Relaxed structures from a DFT study of Al(dmap)I adsorbed on Al-terminated NiAl(100)

They can include metastable forms and reference structures, such as a clean host or a free molecule. Learned potentials proposed many of the starting structures, and made any amorphous part.

A slab (Al49C5H12INNi36O), relaxed in rev-vdW-DF2 with the first 48 atoms held:
105
Lattice="10.3862 0 0 -3.9947 9.5872 0 0 0 27.5" pbc="T T F"
Al 1.997 0.4 6
Al 5.992 1.198 6
Al -0.399 1.997 6
Al 3.595 2.796 6
Al 7.59 3.595 6
Al 1.198 4.394 6
Al 5.193 5.193 6
Al -1.198 5.992 6
Al 2.796 6.791 6
Al 6.791 7.59 6
Al 0.399 8.389 6
Al 4.394 9.188 6
Ni 0 0 7.44
Ni 3.995 0.799 7.44
Ni 7.989 1.598 7.44
Ni 1.598 2.397 7.44
Ni 5.593 3.196 7.44
Ni -0.799 3.995 7.44
Ni 3.196 4.794 7.44
Ni 7.19 5.593 7.44
Ni 0.799 6.392 7.44
Ni 4.794 7.19 7.44
Ni -1.598 7.989 7.44
Ni 2.397 8.788 7.44
Al 1.997 0.4 8.881
Al 5.992 1.198 8.881
Al -0.399 1.997 8.881
Al 3.595 2.796 8.881
Al 7.59 3.595 8.881
Al 1.198 4.394 8.881
Al 5.193 5.193 8.881
Al -1.198 5.992 8.881
Al 2.796 6.791 8.881
Al 6.791 7.59 8.881
Al 0.399 8.389 8.881
Al 4.394 9.188 8.881
Ni 0 0 10.321
Ni 3.995 0.799 10.321
Ni 7.989 1.598 10.321
Ni 1.598 2.397 10.321
Ni 5.593 3.196 10.321
Ni -0.799 3.995 10.321
Ni 3.196 4.794 10.321
Ni 7.19 5.593 10.321
Ni 0.799 6.392 10.321
Ni 4.794 7.19 10.321
Ni -1.598 7.989 10.321
Ni 2.397 8.788 10.321
Al 1.206 4.398 11.743
Al 1.981 0.393 11.766
Al 5.988 1.195 11.77
Al -0.402 1.986 11.759
Al 3.607 2.789 11.75
Al 7.615 3.59 11.769
Al 5.176 5.203 11.764
Al -1.189 5.992 11.769
Al 2.784 6.797 11.782
Al 6.795 7.598 11.766
Al 0.402 8.371 11.78
Al 4.384 9.211 11.754
Ni 3.949 0.77 13.207
Ni 1.617 2.419 13.217
Ni 5.634 3.208 13.212
Ni -0.716 3.983 13.227
Ni 3.188 4.781 13.215
Ni 7.151 5.601 13.151
Ni 4.78 7.253 13.184
Ni 6.357 9.55 13.24
Ni 7.967 1.612 13.298
Ni 0.801 6.347 13.306
Ni -1.6 7.987 13.268
Ni 2.423 8.795 13.256
Al 1.957 0.41 14.617
Al 5.93 1.208 14.597
Al -0.364 1.989 14.551
Al 3.623 2.783 14.563
Al 7.636 3.648 14.617
Al 5.196 5.147 14.648
Al -1.239 5.959 14.592
Al 0.417 8.378 14.621
Al 1.23 4.368 14.669
Al 2.796 6.751 14.66
Al 6.814 7.529 14.67
Al 4.379 9.267 14.665
Al 4.802 7.049 16.357
O 4.393 8.899 16.515
H 8.427 1.972 17.229
I 1.129 4.127 17.321
H 10.024 0.09 17.538
C 4.945 9.509 17.702
C 8.256 1.235 18.027
H 7.17 1.089 18.138
H -3.196 7.787 18.134
H 6.981 6.025 18.201
N 5.183 7.13 18.389
C 6.641 6.977 18.631
H 4.801 5.079 18.729
C 4.708 8.479 18.809
H 3.373 6.128 18.873
H 8.666 1.654 18.959
H 3.622 8.409 18.976
C 4.446 6.052 19.095
H 6.842 6.994 19.716
H 5.194 8.78 19.753
H 4.614 6.121 20.183

A slab (Al49C5H12INNi36O), relaxed in rev-vdW-DF2 with the first 48 atoms held:
105
Lattice="10.3862 0 0 -3.9947 9.5872 0 0 0 27.5" pbc="T T F"
Al 1.997 0.4 6
Al 5.992 1.198 6
Al -0.399 1.997 6
Al 3.595 2.796 6
Al 7.59 3.595 6
Al 1.198 4.394 6
Al 5.193 5.193 6
Al -1.198 5.992 6
Al 2.796 6.791 6
Al 6.791 7.59 6
Al 0.399 8.389 6
Al 4.394 9.188 6
Ni 0 0 7.44
Ni 3.995 0.799 7.44
Ni 7.989 1.598 7.44
Ni 1.598 2.397 7.44
Ni 5.593 3.196 7.44
Ni -0.799 3.995 7.44
Ni 3.196 4.794 7.44
Ni 7.19 5.593 7.44
Ni 0.799 6.392 7.44
Ni 4.794 7.19 7.44
Ni -1.598 7.989 7.44
Ni 2.397 8.788 7.44
Al 1.997 0.4 8.881
Al 5.992 1.198 8.881
Al -0.399 1.997 8.881
Al 3.595 2.796 8.881
Al 7.59 3.595 8.881
Al 1.198 4.394 8.881
Al 5.193 5.193 8.881
Al -1.198 5.992 8.881
Al 2.796 6.791 8.881
Al 6.791 7.59 8.881
Al 0.399 8.389 8.881
Al 4.394 9.188 8.881
Ni 0 0 10.321
Ni 3.995 0.799 10.321
Ni 7.989 1.598 10.321
Ni 1.598 2.397 10.321
Ni 5.593 3.196 10.321
Ni -0.799 3.995 10.321
Ni 3.196 4.794 10.321
Ni 7.19 5.593 10.321
Ni 0.799 6.392 10.321
Ni 4.794 7.19 10.321
Ni -1.598 7.989 10.321
Ni 2.397 8.788 10.321
Al 5.99 1.182 11.75
Al -0.402 2.01 11.746
Al 1.989 0.386 11.755
Al 3.585 2.82 11.77
Al 7.588 3.611 11.752
Al 1.209 4.408 11.779
Al 5.199 5.208 11.784
Al -1.178 5.995 11.764
Al 2.807 6.777 11.787
Al 6.776 7.582 11.786
Al 0.403 8.376 11.781
Al 4.384 9.168 11.769
Ni 7.988 1.607 13.14
Ni 10.359 0.026 13.189
Ni 3.971 0.825 13.188
Ni 1.578 2.366 13.184
Ni 5.593 3.175 13.18
Ni -0.814 3.992 13.253
Ni 3.234 4.812 13.347
Ni 7.25 5.597 13.26
Ni 0.853 6.408 13.342
Ni 4.766 7.201 13.341
Ni -1.62 7.981 13.27
Ni 2.403 8.746 13.266
Al 1.951 0.42 14.622
Al 6.008 1.205 14.579
Al -0.427 1.998 14.629
Al 3.598 2.761 14.641
Al 7.574 3.547 14.607
Al 1.203 4.321 14.57
Al 5.286 5.156 14.601
Al -1.168 5.986 14.606
Al 6.774 7.63 14.638
Al 0.34 8.512 14.609
Al 4.39 9.267 14.63
Al 2.828 6.779 14.738
O 2.488 6.804 16.645
Al 0.84 7.645 16.858
H 4.667 5.157 17.212
H 4.203 7.562 17.527
H 3.065 9.509 17.514
I -0.949 5.791 17.632
C 3.405 6.833 17.771
H 5.617 0.819 18.029
C 4.015 5.471 18.042
H 3.226 4.712 18.165
C 6.344 0.055 18.338
N 1.634 8.368 18.622
H 4.633 5.509 18.953
C 2.594 7.292 18.988
H 6.88 0.39 19.244
H 1.998 6.443 19.362
H -0.082 9.342 19.372
C 0.648 8.592 19.705
H 3.266 7.635 19.796
H 0.12 7.655 19.922
H 1.157 8.957 20.612

A slab (Al49C5H12INNi36O), relaxed in rev-vdW-DF2 with the first 48 atoms held:
105
Lattice="10.3862 0 0 -3.9947 9.5872 0 0 0 27.5" pbc="T T F"
Al 1.997 0.4 6
Al 5.992 1.198 6
Al -0.399 1.997 6
Al 3.595 2.796 6
Al 7.59 3.595 6
Al 1.198 4.394 6
Al 5.193 5.193 6
Al -1.198 5.992 6
Al 2.796 6.791 6
Al 6.791 7.59 6
Al 0.399 8.389 6
Al 4.394 9.188 6
Ni 0 0 7.44
Ni 3.995 0.799 7.44
Ni 7.989 1.598 7.44
Ni 1.598 2.397 7.44
Ni 5.593 3.196 7.44
Ni -0.799 3.995 7.44
Ni 3.196 4.794 7.44
Ni 7.19 5.593 7.44
Ni 0.799 6.392 7.44
Ni 4.794 7.19 7.44
Ni -1.598 7.989 7.44
Ni 2.397 8.788 7.44
Al 1.997 0.4 8.881
Al 5.992 1.198 8.881
Al -0.399 1.997 8.881
Al 3.595 2.796 8.881
Al 7.59 3.595 8.881
Al 1.198 4.394 8.881
Al 5.193 5.193 8.881
Al -1.198 5.992 8.881
Al 2.796 6.791 8.881
Al 6.791 7.59 8.881
Al 0.399 8.389 8.881
Al 4.394 9.188 8.881
Ni 0 0 10.321
Ni 3.995 0.799 10.321
Ni 7.989 1.598 10.321
Ni 1.598 2.397 10.321
Ni 5.593 3.196 10.321
Ni -0.799 3.995 10.321
Ni 3.196 4.794 10.321
Ni 7.19 5.593 10.321
Ni 0.799 6.392 10.321
Ni 4.794 7.19 10.321
Ni -1.598 7.989 10.321
Ni 2.397 8.788 10.321
Al 3.6 2.802 11.729
Al 1.186 4.397 11.738
Al 1.986 0.38 11.752
Al 5.993 1.198 11.766
Al -0.411 1.977 11.757
Al 7.56 3.597 11.772
Al 5.195 5.191 11.788
Al -1.213 6.011 11.767
Al 2.819 6.776 11.763
Al 6.817 7.602 11.775
Al 0.397 8.397 11.77
Al 4.423 9.201 11.781
Ni -0.823 3.979 13.133
Ni 3.946 0.849 13.184
Ni 1.601 2.386 13.176
Ni 3.159 4.767 13.196
Ni 0.795 6.399 13.203
Ni 4.862 7.221 13.219
Ni 2.463 8.736 13.15
Ni 7.965 1.618 13.278
Ni 5.565 3.17 13.299
Ni 7.161 5.623 13.257
Ni -3.98 9.577 13.32
Ni -1.552 8.007 13.36
Al 2.015 0.454 14.604
Al 5.957 1.133 14.587
Al -0.399 2.039 14.582
Al 3.558 2.811 14.596
Al 7.579 3.632 14.628
Al 1.152 4.376 14.563
Al -1.167 5.93 14.582
Al 2.745 6.739 14.649
Al 0.483 8.433 14.6
Al 5.122 5.174 14.657
Al 6.883 7.589 14.689
Al 4.339 9.238 14.703
Al 4.625 7.25 16.351
O 6.498 7.546 16.542
I 2.853 1.782 17.109
H -1.247 7.242 17.239
H 7.12 5.794 17.468
C 7.054 6.879 17.695
H 5.155 4.75 18.056
H 3.417 5.101 18.13
C -1.964 7.42 18.055
H -2.008 8.504 18.241
N 4.667 6.796 18.379
C 4.393 5.348 18.572
H 2.653 7.335 18.715
C 6.049 7.144 18.817
H 3.825 8.662 18.927
H -1.583 6.913 18.956
H 6.067 8.223 19.035
C 3.648 7.593 19.104
H 4.389 5.108 19.649
H 6.31 6.591 19.736
H 3.689 7.378 20.185

A slab (Al49C5H12INNi36O), relaxed in rev-vdW-DF2 with the first 48 atoms held:
105
Lattice="10.3862 0 0 -3.9947 9.5872 0 0 0 27.5" pbc="T T F"
Al 1.997 0.4 6
Al 5.992 1.198 6
Al -0.399 1.997 6
Al 3.595 2.796 6
Al 7.59 3.595 6
Al 1.198 4.394 6
Al 5.193 5.193 6
Al -1.198 5.992 6
Al 2.796 6.791 6
Al 6.791 7.59 6
Al 0.399 8.389 6
Al 4.394 9.188 6
Ni 0 0 7.44
Ni 3.995 0.799 7.44
Ni 7.989 1.598 7.44
Ni 1.598 2.397 7.44
Ni 5.593 3.196 7.44
Ni -0.799 3.995 7.44
Ni 3.196 4.794 7.44
Ni 7.19 5.593 7.44
Ni 0.799 6.392 7.44
Ni 4.794 7.19 7.44
Ni -1.598 7.989 7.44
Ni 2.397 8.788 7.44
Al 1.997 0.4 8.881
Al 5.992 1.198 8.881
Al -0.399 1.997 8.881
Al 3.595 2.796 8.881
Al 7.59 3.595 8.881
Al 1.198 4.394 8.881
Al 5.193 5.193 8.881
Al -1.198 5.992 8.881
Al 2.796 6.791 8.881
Al 6.791 7.59 8.881
Al 0.399 8.389 8.881
Al 4.394 9.188 8.881
Ni 0 0 10.321
Ni 3.995 0.799 10.321
Ni 7.989 1.598 10.321
Ni 1.598 2.397 10.321
Ni 5.593 3.196 10.321
Ni -0.799 3.995 10.321
Ni 3.196 4.794 10.321
Ni 7.19 5.593 10.321
Ni 0.799 6.392 10.321
Ni 4.794 7.19 10.321
Ni -1.598 7.989 10.321
Ni 2.397 8.788 10.321
Al 2.009 0.407 11.747
Al 5.992 1.21 11.764
Al -0.409 1.988 11.76
Al 3.602 2.807 11.772
Al 7.584 3.587 11.78
Al 1.216 4.397 11.768
Al 5.176 5.193 11.776
Al -1.21 5.985 11.753
Al 2.803 6.802 11.789
Al 6.777 7.576 11.765
Al 0.415 8.393 11.75
Al 4.393 9.172 11.786
Ni -1.587 7.998 13.133
Ni 4.007 0.784 13.247
Ni 1.575 2.382 13.185
Ni -0.766 3.996 13.206
Ni 7.155 5.573 13.236
Ni 0.771 6.39 13.186
Ni -3.959 9.576 13.196
Ni 7.993 1.567 13.28
Ni 5.596 3.23 13.322
Ni 3.185 4.832 13.317
Ni 4.805 7.168 13.321
Ni 2.38 8.826 13.266
Al 2.013 0.381 14.619
Al 5.98 1.213 14.609
Al -0.361 1.969 14.623
Al 3.532 2.774 14.556
Al 7.721 3.587 14.617
Al -1.218 6.02 14.606
Al 2.725 6.844 14.641
Al 6.868 7.606 14.613
Al 0.357 8.357 14.607
Al 4.439 9.172 14.641
Al 1.171 4.397 14.652
Al 5.168 5.207 14.678
O 5.31 4.947 16.563
Al 6.694 3.747 16.86
H 4.753 6.853 17.153
I 5.704 1.358 17.598
C 5.007 5.884 17.627
H -1.516 5.564 17.728
H 6.962 6.733 17.738
H 2.914 5.428 17.758
C 3.801 5.392 18.41
C 6.324 6.103 18.38
N 7.077 4.822 18.603
H 3.918 4.351 18.745
C -1.847 5.102 18.67
H -1.304 4.157 18.807
H 3.616 6.038 19.283
H 6.171 6.623 19.341
H -1.632 5.78 19.513
H 5.592 3.935 19.846
C 6.663 4.157 19.864
H 7.214 3.214 19.973
H 6.888 4.816 20.72

A slab (Al49C5H12INNi36O), relaxed in rev-vdW-DF2 with the first 48 atoms held:
105
Lattice="10.3862 0 0 -3.9947 9.5872 0 0 0 27.5" pbc="T T F"
Al 1.997 0.4 6
Al 5.992 1.198 6
Al -0.399 1.997 6
Al 3.595 2.796 6
Al 7.59 3.595 6
Al 1.198 4.394 6
Al 5.193 5.193 6
Al -1.198 5.992 6
Al 2.796 6.791 6
Al 6.791 7.59 6
Al 0.399 8.389 6
Al 4.394 9.188 6
Ni 0 0 7.44
Ni 3.995 0.799 7.44
Ni 7.989 1.598 7.44
Ni 1.598 2.397 7.44
Ni 5.593 3.196 7.44
Ni -0.799 3.995 7.44
Ni 3.196 4.794 7.44
Ni 7.19 5.593 7.44
Ni 0.799 6.392 7.44
Ni 4.794 7.19 7.44
Ni -1.598 7.989 7.44
Ni 2.397 8.788 7.44
Al 1.997 0.4 8.881
Al 5.992 1.198 8.881
Al -0.399 1.997 8.881
Al 3.595 2.796 8.881
Al 7.59 3.595 8.881
Al 1.198 4.394 8.881
Al 5.193 5.193 8.881
Al -1.198 5.992 8.881
Al 2.796 6.791 8.881
Al 6.791 7.59 8.881
Al 0.399 8.389 8.881
Al 4.394 9.188 8.881
Ni 0 0 10.321
Ni 3.995 0.799 10.321
Ni 7.989 1.598 10.321
Ni 1.598 2.397 10.321
Ni 5.593 3.196 10.321
Ni -0.799 3.995 10.321
Ni 3.196 4.794 10.321
Ni 7.19 5.593 10.321
Ni 0.799 6.392 10.321
Ni 4.794 7.19 10.321
Ni -1.598 7.989 10.321
Ni 2.397 8.788 10.321
Al -0.392 2.002 11.743
Al 2.011 0.394 11.751
Al 6.018 1.194 11.77
Al 3.581 2.804 11.762
Al 7.6 3.595 11.77
Al 1.185 4.401 11.78
Al 5.198 5.198 11.766
Al -1.202 5.975 11.779
Al 2.786 6.813 11.75
Al 6.773 7.582 11.767
Al 0.392 8.389 11.77
Al 4.393 9.175 11.758
Ni 0.023 0.025 13.217
Ni 4.041 0.818 13.222
Ni 8.074 1.588 13.226
Ni 1.592 2.39 13.215
Ni 5.558 3.199 13.159
Ni 3.186 4.849 13.173
Ni 0.81 6.403 13.244
Ni 4.758 7.144 13.246
Ni -1.648 7.963 13.211
Ni -0.801 3.953 13.31
Ni 7.178 5.584 13.27
Ni 2.374 8.802 13.287
Al 4.426 9.18 14.544
Al 2.028 0.392 14.559
Al 6.046 1.242 14.627
Al 3.598 2.764 14.646
Al 7.55 3.561 14.599
Al -1.189 5.985 14.622
Al 2.767 6.861 14.64
Al 6.747 7.598 14.612
Al 0.338 8.399 14.597
Al -0.367 1.972 14.669
Al 1.191 4.364 14.655
Al 5.21 5.12 14.687
Al 3.151 4.666 16.367
O 2.825 6.535 16.493
H 4.363 7.775 17.136
I -0.388 1.681 17.322
H 2.231 8.973 17.449
C 3.496 7.233 17.566
C 2.562 8.245 18.205
H 5.116 5.963 18.262
N 3.355 4.85 18.394
H 5.135 3.708 18.473
H 1.38 5.625 18.514
C 4.066 6.157 18.527
H 1.67 7.773 18.642
H 3.637 2.804 18.829
H 1.533 3.894 18.892
C 4.163 3.756 18.982
C 2.006 4.878 19.017
H 3.098 8.797 18.992
H 4.025 6.5 19.576
H 4.312 3.925 20.062
H 2.089 5.122 20.09
